First-principles data

C3H8ClNO2 (P212121) by r²SCAN+rVV10 shifted to the HSE06 gap → refractive index in the long-wavelength limit 1.54, optical permittivity ε_opt 2.37, refractive index at 589 nm 1.55, Δn(λ → ∞) 0.018, birefringence at 589 nm 0.019, Abbe coefficient 59
Ta2Si2O8(SO4) (Cc) by r²SCAN shifted to the HSE06 gap → refractive index in the long-wavelength limit 1.71, optical permittivity ε_opt 2.91, refractive index at 589 nm 1.73, Δn(λ → ∞) 0.034, birefringence at 589 nm 0.038, Abbe coefficient 39
Cu(SO4)2 (C2/m) by r²SCAN+rVV10 shifted to the HSE06 gap → refractive index in the long-wavelength limit 3.36, optical permittivity ε_opt 11.3, Δn(λ → ∞) 2.929, birefringence at 589 nm 4.593, direct optical absorption onset E_onset at 1 μm⁻¹ 0.70 eV, theoretical E_onset − E_g 0.01 eV
olivine Fe2SiS4 by r²SCAN shifted to the HSE06 gap → refractive index in the long-wavelength limit 2.58, optical permittivity ε_opt 6.67, refractive index at 589 nm 2.82, Δn(λ → ∞) 0.068, birefringence at 589 nm 0.034, direct optical absorption onset E_onset at 1 μm⁻¹ 2.32 eV
Ba2TiPoO6 (Fm-3m) by r²SCAN shifted to the HSE06 gap → refractive index in the long-wavelength limit 2.32, optical permittivity ε_opt 5.38, refractive index at 589 nm 2.42, Abbe coefficient 17, direct optical absorption onset E_onset at 1 μm⁻¹ 3.51 eV, theoretical E_onset − E_g 0.14 eV
Pd2S3 (Pmmn) by r²SCAN+rVV10 shifted to the HSE06 gap → refractive index in the long-wavelength limit 3.12, optical permittivity ε_opt 9.74, refractive index at 589 nm 4.32, Δn(λ → ∞) 0.530, birefringence at 589 nm 1.751, direct optical absorption onset E_onset at 1 μm⁻¹ 1.91 eV
TlAg2GaS4 (I-4) by r²SCAN shifted to the HSE06 gap → refractive index in the long-wavelength limit 2.74, optical permittivity ε_opt 7.50, refractive index at 589 nm 3.10, Δn(λ → ∞) 0.017, birefringence at 589 nm 0.107, direct optical absorption onset E_onset at 1 μm⁻¹ 1.25 eV
CaZnAsI (R-3m) by r²SCAN+rVV10 shifted to the HSE06 gap → refractive index in the long-wavelength limit 2.62, optical permittivity ε_opt 6.84, refractive index at 589 nm 2.95, Δn(λ → ∞) 0.123, birefringence at 589 nm 0.324, direct optical absorption onset E_onset at 1 μm⁻¹ 2.22 eV
Cs2Hg3I8·H2O (Cm) by r²SCAN+rVV10 shifted to the HSE06 gap → refractive index in the long-wavelength limit 2.12, optical permittivity ε_opt 4.49, refractive index at 589 nm 2.28, Δn(λ → ∞) 0.134, birefringence at 589 nm 0.171, direct optical absorption onset E_onset at 1 μm⁻¹ 2.61 eV
KCaCoH6 (F-43m) by r²SCAN shifted to the HSE06 gap → refractive index in the long-wavelength limit 1.81, optical permittivity ε_opt 3.27, refractive index at 589 nm 1.84, Abbe coefficient 34, direct optical absorption onset E_onset at 1 μm⁻¹ 4.65 eV, theoretical E_onset − E_g 0.28 eV
LiAcPuO5 (C2/c) by r²SCAN shifted to the HSE06 gap → refractive index in the long-wavelength limit 2.03, optical permittivity ε_opt 4.13, refractive index at 589 nm 2.12, Δn(λ → ∞) 0.083, birefringence at 589 nm 0.081, direct optical absorption onset E_onset at 1 μm⁻¹ 2.78 eV
ordered Mg0.5Zn0.5Se (Pmn21) by r²SCAN+rVV10 shifted to the HSE06 gap → refractive index in the long-wavelength limit 2.27, optical permittivity ε_opt 5.14, refractive index at 589 nm 2.38, Δn(λ → ∞) 0.025, birefringence at 589 nm 0.033, Abbe coefficient 14